DFT results

[HSE06] Mg3Lu2O6 (C2/m, no. 12): calculated E_g (direct) = 5.84 eV
[HSE06] K2(SH)(SeH) (Pm): calculated E_g (direct) = 3.99 eV, calculated E_g (with SOC) = 3.90 eV, D_calc = 2.10 g cm⁻³, decomposition energy ΔE_d (compound minus competing phases) = 3 meV/atom